Calculated properties

[r2SCAN+rVV10] LiGeS2 (R-3m): plasma frequency along a = 4.30 eV, plasma frequency along b = 4.30 eV, plasma frequency along c = 3.10 eV, highest plasma frequency of any direction = 4.30 eV
[HSE06 hybrid DFT] Pb2Sb2O7 (Ima2): calculated least direct gap = 3.34 eV
[r2SCAN+U] orthorhombic WO2 (Pnma): share of the heat-carrying phonons' scattering that is by four-phonon collisions at 300 K by the Boltzmann equation in r2SCAN+U = 1.4 %
[HSE06 hybrid DFT] 4H-GaN: lattice thermal conductivity in its best direction at 300 K by the Boltzmann equation in HSE06 = 186.42 W/(m K), rise in the lattice thermal conductivity in HSE06 at 300 K with one isotope of each element = 37.9 %
[r2SCAN meta-GGA] Sr4Ga6O12Te (I-43m): bulk modulus = 80 GPa
[r2SCAN+rVV10] Ag6SiO4(SO4) (I4_1/amd): shear modulus = 24 GPa, Young's modulus = 67 GPa
[r2SCAN+rVV10, at 300 K with vibrations] Tl5VO5 (P1): volume at 300 K with vibrations by r2SCAN = 20.69 Å³ per atom
[r2SCAN+rVV10] MgNb5Sb2 (P-4m2): volume = 18.6 Å³ per atom
[r2SCAN meta-GGA] Ba3LaAlGeO8 (Pc): formation energy = -3.04 eV per atom
[r2SCAN meta-GGA] Sc18O4N13H (P4/mmm): net magnetic moment = 0.00 μB per atom
[r2SCAN+DMFT at 600 K] calcite-type CrBO3, double counting: following, kelvin: 600: magnetic ions' share of the states at the poorer edge of the gap by DMFT, taken as 0 if there is no gap or a wide band sets it = 83 %
[HSE06 hybrid DFT] Ga6O (R-3m), NM calculation: volume = 20.8 Å³ per atom
[perturbation theory (r2SCAN)] Cu2Ga2Te3Se (C2): electronic permittivity, as AMSET was given it = 11.2
[r2SCAN meta-GGA] CaCu2Al (R-3m), (10-11) surface: work function = 2.66 eV
[r2SCAN meta-GGA] Zr2WN2 (I4/mmm): net magnetic moment = 0.00 μB per atom
[r2SCAN meta-GGA] KW3S3 (P6_3/m): volume = 21.7 Å³ per atom